* La2Si2O7 with an amorphous structure, reaction La-O + NH3 → La-NH2 + H-O of one molecule with one La-O bond, one 2.64-Å bond chosen as typical, the La under attack bonded to 8 O, the departing O to 1 Si and 3 La at 94°, 98° and 113° to that bond, before the molecule approaches: r²SCAN+rVV10 (remark: a learned potential made the glass) net Bader charge of the lanthanum atom under attack 2.22 e, QTAIM charge of the leaving O atom -1.56 e